Simulation summary

## tetragonal Pd2Ba4O [I4/mmm, no. 139]
r²SCAN results
bulk modulus B: 36 GPa

## tetragonal Zn11Ca [I41/amd, no. 141]
r²SCAN results
bulk modulus B: 85 GPa

## tetragonal Cu3SrO4 [P4/mmm, no. 123]
r²SCAN results
bulk modulus B: 99 GPa

## trigonal Ca2BaAs2 [P-3m1, no. 164]
r²SCAN+rVV10 results
bulk modulus B: 40 GPa